According to HSE06@PBE, Y2TaNbO8 [Immm] has a calculated band gap of 4.41 eV.
According to HSE06, Mn2O8Sr3 [#166] has a calculated band gap of 3.22 eV.
According to HSE06@PBE, ordered AlAs0.5Sb0.5 [#8] (Cm chemical order, 44% hetero-pairs) has a calculated band gap of 1.28 eV.
According to HSE06@PBE, ordered AlP0.5Sb0.5 [#160] (-3% [0001] uniaxial strain) has a calculated band gap of 1.01 eV.
At the revPBE level, ordered In0.5Ga0.5P0.5Sb0.5 [#25] shows a calculated band gap of 0.00 eV.
At the PBE0 level, AlAs3GaIn [#25] (-0.75% [001] uniaxial strain) shows a calculated band gap of 2.03 eV.
At the rev-vdW-DF2 level, B2N3Sc [#167] shows a calculated band gap of 0.57 eV.
According to rev-vdW-DF2, ordered WS1.5Se0.5 [#164] has a calculated band gap of 0.79 eV.
According to HSE06, CaHf2O6Pb [#123] (in the CaPbTi2O6 lattice) has a calculated band gap of 4.41 eV.
At the HSE03 level, stannite Cu2HgGeS4 [I-42m] (+1.5% biaxial strain in the (001) plane) shows a calculated band gap of 0.77 eV. In the lab, unstrained Cu2HgGeS4 (high-temperature orthorhombic, Pmn21) shows a band gap of 1.6 eV.
According to HSE06@PBE, O2Si [#33] (+3% (001) biaxial strain) has a calculated band gap of 7.21 eV. In experiments on unstrained O2Si (α-quartz, P3121), the band gap is 8.9 eV.
According to revPBE, cubic HfO2 [#225] has a calculated band gap of 3.89 eV. When HfO2 (phase not stated) is measured, the band gap is 5.68 eV.